When trigonal Mg1 O3 Zn2 in P3m1 (under biaxial strain of +3% in the (0001) plane, other dimensions fixed) is calculated with DFT-LDA, the elastic strain energy is 21.28 meV per atom and the average in-plane stress (tensile positive) is 9.459 GPa.

We ran DFT (PBEsol) on rhombohedral La1 Li1 S1 Te1 in R-3m (under biaxial strain of +1.5% in the (10-10) plane, other dimensions fixed) and found that its elastic strain energy is 3.588 meV per atom and its average in-plane stress (tensile positive) is 1.389 GPa.

When B4 magnesium selenide (+1.5% strain applied along the [1-100] axis) is calculated with DFT-LDA, the elastic strain energy is 0.700 meV per atom and the uniaxial stress (tension positive) is 0.651 GPa.

We ran PET-OMAD-S (machine-learned potential) on trigonal As2 S1 Sc3 in P-3m1 (+3.6% equibiaxial strain in (0001)) and found that its elastic strain energy is 22.23 meV per atom and its average in-plane stress (tensile positive) is 5.152 GPa.

When orthorhombic ordered Sn0.25Si0.75 in Pmmn (-0.75% equibiaxial strain in (010)) is calculated with DFT-LDA, the elastic strain energy is 1.395 meV per atom and the average in-plane stress (tensile positive) is -1.263 GPa.

We ran r2SCAN meta-GGA on tetragonal ordered Cd0.25Zn0.75Se in P-4m2 (under biaxial strain of +1.5% in the (110) plane, other dimensions fixed) and found that its elastic strain energy is 4.411 meV per atom and its average in-plane stress (tensile positive) is 1.885 GPa.

When triclinic Ca1 Ge2 O5 in P-1 (+1% equibiaxial strain in (100)) is calculated with rigid-ion Morse (force field) (remark: doubtful), the elastic strain energy is 2.136 meV per atom and the average in-plane stress (tensile positive) is 2.862 GPa.

We ran DFT (PBEsol) on chalcopyrite CuInS2 in I-42d (+1.5% biaxial strain in the (001) plane) and found that its elastic strain energy is 2.020 meV per atom and its average in-plane stress (tensile positive) is 1.047 GPa.

When monoclinic O8 Pt1 S1 Se1 in Cm (+1.6% equibiaxial strain in (010)) is calculated with PET-OMat-S+D3(BJ) (machine-learned potential), the elastic strain energy is 0.949 meV per atom and the average in-plane stress (tensile positive) is 0.673 GPa.

When chalcopyrite zinc germanium arsenide (+1.2% equibiaxial strain in (001)) is calculated with r2SCAN meta-GGA, the elastic strain energy is 2.237 meV per atom and the average in-plane stress (tensile positive) is 1.303 GPa.

When monoclinic Cd4 S3 Se1 Te2 Zn2 in C2 (-4.5% equibiaxial strain in (001)) is calculated with r2SCAN meta-GGA, the elastic strain energy is 21.12 meV per atom and the average in-plane stress (tensile positive) is -2.936 GPa.

When B2 cobalt aluminide (shear strain of +2.4% between the [110] and [001] directions) is calculated with MEAM (force field), the elastic strain energy is 2.930 meV per atom and the shearing stress (τ) is 3.353 GPa.

We ran DFT (PBEsol) on triclinic calcium pyrovanadate in P-1 (-1.5% strain applied along the [010] axis) and found that its elastic strain energy is 1.009 meV per atom and its uniaxial stress (tension positive) is -1.645 GPa.

We ran EAM (force field) on Ti4TaCo3 in P4/mmm (+0.8% uniaxial strain along [110]) and found that its elastic strain energy is 0.226 meV per atom and its uniaxial stress (tension positive) is 0.577 GPa.

When monoclinic Cu1 Li5 O4 in C2/m (-1.5% equibiaxial strain in (100)) is calculated with DFT (PBEsol), the elastic strain energy is 2.123 meV per atom and the average in-plane stress (tensile positive) is -2.466 GPa.

When Mg3Hf2TiIr3Ga3 in Imm2 (+2.4% biaxial strain in the (001) plane) is calculated with DFT (PBEsol), the elastic strain energy is 5.791 meV per atom and the average in-plane stress (tensile positive) is 2.582 GPa.